Calculated properties

r²SCAN ΔSCF on r²SCAN+rVV10 geometries run on clean Pd(111), surface Pd atom (bonded to H and 9 Pd; level with the adsorbate-free surface's top heavy atom; one of 3 alike) beside the adsorbed product of the step N2H4 → NHNH2* + H* (N2H4 dissociates at a bond to H), adsorbed at an areal density of 0.95/nm² (remark: the product may have lower forms) finished: Pd 3d5/2 BE (vs. E_F, one-point calibration to experiment) = 335.05 eV, Pd 3d5/2 binding energy shift relative to the substrate peak = -0.03 eV, Pd 3d5/2 XPS shift due to initial-state effects, measured from the substrate's own peak = -0.31 eV, final-state component of the Pd 3d5/2 CLS (referenced to the substrate line) = 0.28 eV